First-principles data

formula; symmetry; case; method; remark; result
monoclinic ZnSnCdO3(010) surface; #11; thickness t = 8.8 Å; DFT (LDA); -; E_vac − E_CBM 4.5 eV
Ag4CuIn; Cm; neutral In vacancy (12-fold site), 36-atom cell; r2SCAN+D3(BJ)-ATM; -; N(E) within ~0.4 eV of E_F 0.274 states/eV per atom
HMnCl3; P-1; neutral Mn vacancy, 30-atom cell, from the pure elements; DFT (LDA); "not the ground state; doubtful: it includes the strain energy of another functional's geometry"; defect formation enthalpy ΔH_f 0.9 eV
tetragonal Pt4CaGe2(001) surface; #136; thickness t = 9.8 Å; TM; -; work function φ 4.4 eV
BNbO4; F-43m; (110) surface, 8.1 Å film; hybrid DFT (HSE06); -; E_vac − E_CBM 5.0 eV
tetragonal NbLaPO; #129; -; WC; -; N(E) within ~0.4 eV of E_F 0.398 states/eV per atom
TaNb7N5; Amm2; neutral H interstitial, 26-atom cell; DFT (r2SCAN); -; N(E) within ~0.4 eV of E_F 0.515 states/eV per atom
monoclinic ZnSeF(100) surface; #5; thickness t = 10.2 Å; SevenNet-l3i5 (machine-learned potential); -; specific surface energy 0.2 J/m^2
LaZnAl; C2/m; (100) surface, 7.6 Å film; DFT (PBEsol); -; specific surface energy 1.3 J/m^2
tetragonal GeSiC(100) surface; #119; thickness t = 8.3 Å; r2SCAN+D3(BJ); -; N(E) within ~0.2 eV of E_F 0.192 states/eV per atom
monoclinic Co4Fe4Si3Ge; #6; -; DFT (r2SCAN); -; net magnetic moment μ 1.2 μ_B/atom
cubic PtFe4Hf; #216; neutral point defect Pt_Fe, supercell size: 24 atoms; DFT (PBEsol); -; "N(E) within ~0.4 eV of E_F 0.966 states/eV per atom; spin polarization around the Fermi energy -21.37 %; net spin magnetisation per cell 28.82 μB; largest local spin magnetic moment μ_spin 1.963 μB"
tetragonal ZnAgSc4; #123; -; PET-OMat-S (machine-learned potential); -; formation energy from the elements -0.2 eV/atom
orthorhombic Ga4PtPd3La3; #44; -; DFT (PBEsol); -; volume per atom 21 Å³ per atom
TiVAs; P4/nmm; (100) surface, 10.6 Å film; hybrid DFT (HSE06); -; work function φ 3.9 eV
trigonal Ga3NPAs; #156; neutral point defect V_P (site 1 of 2), supercell size: 48 atoms; DFT (r2SCAN); doubtful: the moment doesn't fit the electron count, so bands are partly filled on this k-mesh; "net spin magnetisation per cell 1.187 μB; largest local spin magnetic moment μ_spin 0.121 μB"